Calculated properties

CClF3 (Cmc21), at 1 GPa
functional: HSE06+D3
unit-cell edge length a: 6.983 angstrom
cell parameter along the b axis: 9.381 angstrom
c lattice constant: 4.617 angstrom
crystal density: 2.294 g/cm3
nearest-neighbor distance averaged over all atoms: 1.412 angstrom
min. F–1NN distance: 1.332 angstrom

orthorhombic NiOBr (Pmmn), in the TiOBr lattice
functional: HSE06 hybrid DFT
near-Fermi-level density of states (DOS, window half-width ≈ 0.2 eV): 0.290 states/eV per atom
spin polarization ratio near the Fermi energy: 100 %
largest atomic spin magnetic moment: 1.362 μB

V2AgTe4 (P3m1)
functional: r2SCAN+rVV10
crystal density: 6.613 g/cm3
nearest-neighbor distance averaged over all atoms: 2.726 angstrom
unit-cell edge length a: 3.762 angstrom
c lattice constant: 14.75 angstrom
mean distance between the vanadium site and the 6 closest atoms: 2.746 angstrom

monoclinic Cr2Rh2CoNi (Pm)
functional: r2SCAN meta-GGA
reflectance at 589 nm: 72.94 %
optical constant n at 589 nm: 4.199
absorption index k at 589 nm: 5.919
optical constant n at 193 nm: 0.926
absorption index k at 193 nm: 2.378